First-principles data

compound	symmetry	functional	result
Rb2NbSeCl5	I4mm	optB88-vdW	elastic tensor component C13 15.32 GPa; elastic tensor component C33 27.42 GPa; elastic tensor component C44 12.24 GPa; Poisson's ratio (Hill) 0.285; polycrystalline longitudinal sound velocity 3.082 km s⁻¹; polycrystalline transverse sound velocity 1.690 km s⁻¹
SrPt2Al	No. 166	DFT (PBEsol)	elastic tensor component C13 45.41 GPa; elastic tensor component C33 92.75 GPa; elastic tensor component C44 25.31 GPa; orientationally averaged unscreened plasma frequency 5.000 eV; ħω_p,ab 5.755 eV; unscreened plasma frequency along c 2.962 eV
Li2MgZnAs2	No. 115	DFT (PBEsol)	elastic tensor component C13 29.30 GPa; elastic tensor component C33 102.9 GPa; elastic tensor component C44 41.92 GPa; Poisson's ratio (Hill) 0.203; polycrystalline longitudinal sound velocity 5.254 km s⁻¹; polycrystalline transverse sound velocity 3.208 km s⁻¹
WPd2Ag	No. 123	DFT (PBEsol)	elastic tensor component C13 153.9 GPa; elastic tensor component C33 257.1 GPa; elastic tensor component C44 93.74 GPa; orientationally averaged unscreened plasma frequency 6.107 eV; ħω_p,ab 6.436 eV; unscreened plasma frequency along c 5.387 eV
SrZrAu2	No. 123	HSE06 hybrid DFT	elastic tensor component C13 48.12 GPa; elastic tensor component C33 140.1 GPa; elastic tensor component C44 25.76 GPa; Poisson's ratio (Hill) 0.335; polycrystalline longitudinal sound velocity 3.379 km s⁻¹; polycrystalline transverse sound velocity 1.681 km s⁻¹
BaAl2S4	I422	optB88-vdW	elastic tensor component C13 18.41 GPa; elastic tensor component C33 104.3 GPa; elastic tensor component C44 20.97 GPa; Poisson's ratio (Hill) 0.256; polycrystalline longitudinal sound velocity 4.711 km s⁻¹; polycrystalline transverse sound velocity 2.698 km s⁻¹
EuIr3B2	No. 191	HSE06 hybrid DFT	elastic tensor component C13 131.2 GPa; elastic tensor component C33 511.1 GPa; elastic tensor component C44 141.0 GPa; maximum site-projected spin moment 6.920 Bohr magnetons; Poisson's ratio (Hill) 0.247; polycrystalline longitudinal sound velocity 5.375 km s⁻¹
ScGa2AlN4	No. 115	optB88-vdW	elastic tensor component C13 134.2 GPa; elastic tensor component C33 236.5 GPa; elastic tensor component C44 77.67 GPa; Poisson's ratio (Hill) 0.313; polycrystalline longitudinal sound velocity 7.590 km s⁻¹; polycrystalline transverse sound velocity 3.957 km s⁻¹
CsY2TlSe4	No. 187	DFT (PBEsol)	elastic tensor component C13 26.58 GPa; elastic tensor component C33 78.26 GPa; elastic tensor component C44 24.56 GPa; Poisson's ratio (Hill) 0.263; polycrystalline longitudinal sound velocity 3.518 km s⁻¹; polycrystalline transverse sound velocity 1.996 km s⁻¹
Mg2Y	No. 139	DFT (PBEsol)	elastic tensor component C13 36.92 GPa; elastic tensor component C33 50.48 GPa; elastic tensor component C44 41.67 GPa; orientationally averaged unscreened plasma frequency 4.782 eV; ħω_p,ab 5.047 eV; unscreened plasma frequency along c 4.200 eV
Pb2SnS2Se	No. 156	optPBE-vdW	elastic tensor component C13 30.45 GPa; elastic tensor component C33 56.33 GPa; elastic tensor component C44 29.67 GPa; Poisson's ratio (Hill) 0.264; polycrystalline longitudinal sound velocity 3.347 km s⁻¹; polycrystalline transverse sound velocity 1.894 km s⁻¹
K3AuI2	No. 139	HISS+SOC	elastic tensor component C13 3.28 GPa; elastic tensor component C33 26.42 GPa; elastic tensor component C44 3.52 GPa; Poisson's ratio (Hill) 0.277; polycrystalline longitudinal sound velocity 2.288 km s⁻¹; polycrystalline transverse sound velocity 1.271 km s⁻¹
LiAlS2	P-3m1	DFT (PBEsol)	elastic tensor component C13 18.22 GPa; elastic tensor component C33 113.1 GPa; elastic tensor component C44 29.02 GPa; Poisson's ratio (Hill) 0.229; polycrystalline longitudinal sound velocity 6.890 km s⁻¹; polycrystalline transverse sound velocity 4.085 km s⁻¹
Sr2MgZn	P4/mmm	DFT (PBEsol)	elastic tensor component C13 19.37 GPa; elastic tensor component C33 29.76 GPa; elastic tensor component C44 22.41 GPa; Poisson's ratio (Hill) 0.247; polycrystalline longitudinal sound velocity 3.520 km s⁻¹; polycrystalline transverse sound velocity 2.041 km s⁻¹
Sc5InN6	No. 164	r2SCAN meta-GGA	elastic tensor component C13 96.01 GPa; elastic tensor component C33 424.9 GPa; elastic tensor component C44 129.5 GPa; Poisson's ratio (Hill) 0.215; polycrystalline longitudinal sound velocity 8.969 km s⁻¹; polycrystalline transverse sound velocity 5.406 km s⁻¹
RuRhGa2	No. 123	DFT (PBEsol)	elastic tensor component C13 162.0 GPa; elastic tensor component C33 342.0 GPa; elastic tensor component C44 106.1 GPa; Poisson's ratio (Hill) 0.303; polycrystalline longitudinal sound velocity 5.780 km s⁻¹; polycrystalline transverse sound velocity 3.070 km s⁻¹
TiCuGa2	No. 123	HSE06 hybrid DFT	elastic tensor component C13 82.71 GPa; elastic tensor component C33 213.0 GPa; elastic tensor component C44 82.16 GPa; Poisson's ratio (Hill) 0.253; polycrystalline longitudinal sound velocity 5.574 km s⁻¹; polycrystalline transverse sound velocity 3.206 km s⁻¹
BAl2P2Sb	P3m1	DFT (PBEsol)	elastic tensor component C13 43.42 GPa; elastic tensor component C33 192.1 GPa; elastic tensor component C44 43.33 GPa; Poisson's ratio (Hill) 0.252; empirically estimated Vickers hardness 8.021 GPa; polycrystalline longitudinal sound velocity 6.783 km s⁻¹
La2PtSe	No. 166	HSE06 hybrid DFT	elastic tensor component C13 48.89 GPa; elastic tensor component C33 120.0 GPa; elastic tensor component C44 13.23 GPa; Poisson's ratio (Hill) 0.357; polycrystalline longitudinal sound velocity 3.451 km s⁻¹; polycrystalline transverse sound velocity 1.629 km s⁻¹
MgHgZn2Se4	No. 156	DFT (PBEsol)	elastic tensor component C13 37.61 GPa; elastic tensor component C33 100.5 GPa; elastic tensor component C44 16.18 GPa; Poisson's ratio (Hill) 0.344; polycrystalline longitudinal sound velocity 3.790 km s⁻¹; polycrystalline transverse sound velocity 1.847 km s⁻¹
Sc2GaAl3N6	No. 156	DFT (PBEsol)	elastic tensor component C13 89.91 GPa; elastic tensor component C33 532.9 GPa; elastic tensor component C44 137.1 GPa; Poisson's ratio (Hill) 0.225; polycrystalline longitudinal sound velocity 9.706 km s⁻¹; polycrystalline transverse sound velocity 5.780 km s⁻¹
MgHgZn2Te4	I-42m	DFT (PBEsol)	elastic tensor component C13 37.01 GPa; elastic tensor component C33 61.52 GPa; elastic tensor component C44 22.99 GPa; Poisson's ratio (Hill) 0.328; polycrystalline longitudinal sound velocity 3.381 km s⁻¹; polycrystalline transverse sound velocity 1.711 km s⁻¹
SrZrP2O8	No. 164	DFT-LDA	elastic tensor component C13 39.80 GPa; elastic tensor component C33 115.1 GPa; elastic tensor component C44 52.44 GPa; Poisson's ratio (Hill) 0.274; polycrystalline longitudinal sound velocity 6.249 km s⁻¹; polycrystalline transverse sound velocity 3.487 km s⁻¹
Rb2TeO4	I4/mmm	DFT (PBEsol)	elastic tensor component C13 22.92 GPa; elastic tensor component C33 75.77 GPa; elastic tensor component C44 15.63 GPa; Poisson's ratio (Hill) 0.253; polycrystalline longitudinal sound velocity 4.507 km s⁻¹; polycrystalline transverse sound velocity 2.593 km s⁻¹